Simulation summary

## Ga2TeSe (space group R3m)
DFT (LDA) results
E_f: -0.42 eV atom⁻¹